| Crystal | Symmetry | Case | lab value | Theory | Result |
|---|---|---|---|---|---|
| ScIn3AlN5 | R3m | - | - | r2SCAN+D3(BJ)-ATM | mh* (harmonic average over directions) 0.535 m_e |
| Fe | Fm-3m | +1.2% shear strain between [001] and [110] | unstrained Fe (Im-3m): saturation moment per atom 2.22 μB (ground state) | DFT (r2SCAN) | magnetic moment 2.56 μ_B/atom |
| K2TeCl4I2 | I4/m | - | - | DFT (r2SCAN) | lowest ω_opt(Γ) (< 0 if imaginary) 29.60 cm^-1 |
| YCsO2 | P63/mmc | - | - | hybrid DFT (HSE06) | calculated VBM–CBM gap 2.36 eV |